DFT results

crystal, symmetry, method, volume [A^3/atom]
LaGeH, "Cmcm, No. 63", r²SCAN, 18.5
Sr3MgO, Pm-3m, r²SCAN, 29.9